Calculated properties

We ran r2SCAN+rVV10 on a surface Cu atom (bonded to O, and to O of the adsorbate; 0.6 Å below the adsorbate-free surface's top heavy atom) beside reacted CF3COOH (split into C2F3O2 (on Cu) and H (on O)) on bare (111) face of Cu$_{2}$O (areal coverage of 0.81 per square nanometer) (remark: another termination may be more stable; the surface is metastable, as it has a lower form; includes a rearrangement of the slab; other products may be lower) and found that its bond length Cu-O is 1.85 Å and its bond length Cu-O (to the adsorbate) is 1.84 Å.